Computed values

PBEsol ΔSCF on r²SCAN+rVV10 geometries run on bare monoclinic ZrO2(-111), Cl atom (bonded to 2 Zr of the surface) of reacted Si2Cl6 (split into Cl4Si2 (on O and Zr) and 2 × Cl (on Zr)), coverage 0.75 per nm² (remark: not checked against measurements; other products may be lower) finished: ΔEB(Cl 2p3/2) relative to Si-bonded Cl in Si₂Cl₆ gas = -3.10 eV
rev-vdW-DF2//r²SCAN+rVV10 run on a-Si₃N₄ surface bearing 4.3 NH₂ groups and 4.3 NH groups per nm², reaction N-H* + Ti(NMe2)4 → N-Ti(NMe2)3* + HNMe2 (Ti(NMe2)4 = tetrakis(dimethylamido)titanium) at a full inhibitor layer of acetic acid (bound by AcOH + NH2* → C2H3O2* + NH3; 4.3 per nm²), less one molecule per cell,, surface cell area 1.16 nm² (remark: not checked against measurements; from a constrained structure, not a true saddle; its edge-sharing tetrahedra may be unusually reactive; one patch of a glass that a learned potential made; the slab has a lower form) finished: transition-state energy relative to the separated reactants = 0.28 eV, activation energy Ea referenced to the adsorbed state = 0.98 eV, TS energy on the inhibited surface relative to that on the uninhibited surface, each at its best site = 0.55 eV
r²SCAN+rVV10 run on wurtzite AlN with Ca on 12.5% of the cation sites and Hf on 12.5% of the cation sites, stress-free, one quasi-random Al36Ca6Hf6N48 cell, single domain (remark: this method missed its lab check) finished: piezoelectric charge constant d33 = 12.8 pm/V, piezoelectric charge constant d31 = -4.9 pm/V, piezoelectric charge constant d15 = -3.1 pm/V, substrate-clamped piezoelectric response d33,f along c = 7.99 pm/V
r2SCAN meta-GGA run on amorphous InGaZnO₄ quenched at 270 K/ps, Zn atom (bonded to 5 O at 1.98 to 2.43 Å), pristine structure from quench run 8 (remark: such values missed their lab check; a learned potential made the glass) finished: ⁶⁷Zn quadrupole coupling constant (C_Q) = 21.3 MHz, electric field gradient asymmetry parameter = 0.31
r2SCAN meta-GGA run on non-crystalline In–Ga–Zn oxide with [In]:[Ga]:[Zn] = 10:1:1, In atom (bonded to 5 O; 2.62 Å from the defect) at interstitial H (charge +1; as a hydroxyl; nearest metals In at 2.6 Å, In at 2.6 Å, In at 3.0 Å, In at 3.1 Å and In at 3.2 Å) (remark: such values missed their lab check, which had only other elements; a learned potential made the glass; includes a lasting rearrangement of the glass) finished: ¹¹⁵In quadrupolar coupling constant C_Q = 204 MHz, electric field gradient asymmetry parameter = 0.68
HSE06 hybrid DFT run on alpha-Al₂O₃, Ni at an interstitial site (remark: a lower state may be missing; less sure for a partly filled d or f shell; the host's gap may be too narrow; this method missed its lab check) finished: (0/2-) CTL above the VBM = 7.39 eV, (0/2-) CTL below the CBM = 0.72 eV
DFT-LDA run on Al,Si-codoped polar orthorhombic (Pca2_1) ZrO₂ with Al on 6.25% and Si on 3.12% of the cation sites and compensating vacancies on 1.56% of the O sites, σ = 0, single SQS configuration, Zr₂₉Al₂SiO₆₃ (remark: not checked against measurements; the polar phase is strongly distorted) finished: ε∞ (mean) = 5.32
RPBE//r²SCAN+rVV10 run on Si(100)-(2×1):Cl with one Cl on each dimer atom, etch step (*Si)GeCl3 → *SiCl + GeCl2(g) (GeCl2 leaving; once the site has reacted with 2 Cl2; Ge in place of the reacting Si atom), 1.18 nm² supercell (remark: r2SCAN+rVV10 missed its lab check on desorption; includes the strain of a crowded layer) finished: reaction energy including product desorption = -1.99 eV, energy change on desorption of the gaseous product = -0.26 eV
r²SCAN+rVV10//rev-vdW-DF2 run on adlayer of EtCp on Ir(111), supercell area of 1.03 nm² (remark: not checked against measurements; a forced packing, past saturation) finished: ΔEf per adsorbate at 3.9 nm^-2 vs. CH₄(g) and H₂(g), mean = 6.57 eV
RPBE ΔSCF on r²SCAN+rVV10 geometries run on Mo(110), with half a layer of O in threefold hollows (2×1), O atom (bonded to C, and to 2 Mo of the surface) of intact adsorbed HCOOH, coverage 0.89 per nm² (remark: at best metastable, as a reacted form is lower) finished: EB(O 1s) (EF = 0, calibrated to one experimental line) = 532.77 eV
r²SCAN-D4//ωB97X-D3(BJ) run on gaseous Zr(OiPr)2, name: diisopropoxozirconium (remark: not checked against measurements; a ground state's spin is unsure) finished: vertical ionization potential = 5.63 eV, adiabatic ionization potential = 5.43 eV, electron affinity (vertical) = 0.26 eV, adiabatic electron affinity EA_ad = 0.55 eV
HSE06 hybrid DFT run on Au on Pt's site beside a vacancy of Se in free-standing monolayer 1T-PtSe2 finished: equilibrium charge state at midgap = 0.00 e, q_max (stable charge states) = 1 e, lowest thermodynamically stable charge state = -1 e
r²SCAN+rVV10 run on clean Si0.75Ge0.25(001)-2×1, band of the symmetric Ge-H stretch of GeH3 bonded to Si (one mode per cell) at the reacting site after the step GeH4(g) → GeH3* + H* (at the two atoms of one dimer (bare Si and bare Si)), 2.4 nm² surface cell (remark: the product may have lower forms) finished: band position (harmonic approximation) = 2107 cm-1, anharmonic wavenumber estimated from a Morse potential = 2028 cm-1, harmonic wavenumber with deuterium substituted for hydrogen = 1495 cm-1
TASK on r²SCAN geometries run on Zr-doped InGaZnO₄ (R3m, 6.25% of Zn sites, 7.7×10²⁰ cm⁻³), ordered uncharged dopants in a crystal with separate gallium and zinc layers, r2SCAN-optimized lattice of the undoped material, spin-orbit effects ignored (remark: not checked against measurements) finished: electron–dopant coupling strength (RMS matrix element × cell volume, Δk = 0.60 Å⁻¹, 1.09 eV from the CB edge) = 16 eV Å³
PBEsol ΔSCF on r²SCAN+rVV10 geometries run on hydroxylated anatase TiO₂(001) surface (4.7 terminal OH/nm²), surface Ti atom (bonded to 6 O; 1.5 Å below the adsorbate-free surface's top heavy atom) beside the adsorbed product of the step O-H* + TiCl4 → O-TiCl3* + HCl, θ = 0.78 nm⁻² (remark: its lab check passed, but had no case like this; the real surface's full reconstruction is left out; the product may have lower forms; less sure, as electrons probably drifted into a level that the hole pulls down; less sure for a transition metal in a compound) finished: ΔBE(Ti 2p3/2) vs. the substrate peak = -0.04 eV
ωB97M-V//ωB97X-D3(BJ) run on the gas-phase dissociation Hf(MeCp)2(OMe)⁺ → Hf(MeCp)(OMe) + MeCp⁺ (remark: not checked against measurements; spin-contaminated; a ground state's spin is unsure) finished: fragmentation energy at 0 K = 7.08 eV
DFT (PBEsol) run on hexagonal Mg₃Ir (space group P6₃cm, hexagonal), crystal structure from r2SCAN finished: G/A (ballistic) across (0001) = 0.429 ×10¹⁵ S/m², G/A (ballistic) across (101̄0) = 0.417 ×10¹⁵ S/m², G/A (ballistic) across (112̄0) = 0.421 ×10¹⁵ S/m², G/A (ballistic) across (101̄1) = 0.465 ×10¹⁵ S/m²
B2GP-PLYP-D3(BJ)//ωB97X-D3(BJ) run on gas-phase dissociative ionization e⁻ + AlMe2(NH2) → AlMe(NH2) + CH3⁺ + 2 e⁻ (remark: not checked against measurements) finished: thermodynamic energy threshold E_thr at 0 K = 13.28 eV
PBE0-D3(BJ)//ωB97X-D3(BJ) run on gas-phase dissociative electron attachment e⁻ + Rh(iPr-amd)(CO)2 → Rh(iPr-amd)(CO)⁻ + CO, iPr-amd: N,N'-diisopropylacetamidinato (remark: not checked against measurements) finished: thermodynamic energy threshold E_thr at 0 K = 1.14 eV
PBE0-D3(BJ)//ωB97X-D3(BJ) run on gas-phase negative ion formation via e⁻ + OsS₃ → OsS₂ + S⁻ (remark: not checked against measurements) finished: thermodynamic energy threshold E_thr at 0 K = 2.78 eV
DFT (PBEsol) run on anion-doped polar o-Hf₀.₅Zr₀.₅O₂ with 9.38% of the anion sites occupied by N and 4.69% of the O sites vacant as charge compensation, σ = 0, single SQS configuration, Hf₁₆Zr₁₆O₅₅N₆ (remark: a more distorted form of the stress-free polar phase is lower) finished: mean static relative permittivity at constant strain = 26.3, static dielectric tensor component ε11 at fixed strain, with 1 along the long axis a = 23.2, κ along b (static, fixed strain) = 27.1, static dielectric constant along the polar c axis at fixed strain = 28.6
HSE06 ΔSCF on r²SCAN geometries run on amorphous In-Ga-Zn oxide (In:Ga:Zn = 1:1:4), O atom (neighbours Ga at 1.89 Å (which has 4 O), Zn at 2.03 Å (4 O), Ga at 2.15 Å (5 O), In at 2.17 Å (5 O)), defect-free, quenched sample 3 (remark: not checked against measurements; a learned potential made the glass) finished: ΔBE(O 1s) relative to the O mean in the defect-free film = 0.21 eV
DFT (PBEsol) run on orthorhombic ScGe (space group Cmcm, orthorhombic), relaxed using the r2SCAN functional, c the shortest axis and b the longest finished: G/A (ballistic) across (111) = 0.567 ×10¹⁵ S/m²
LAK + defect scattering theory run on CoSi2 (space group Fm-3m), interstitial Ni (remark: not checked against measurements) finished: specific residual resistivity (dilute limit) = 6.80 μΩ cm per at.%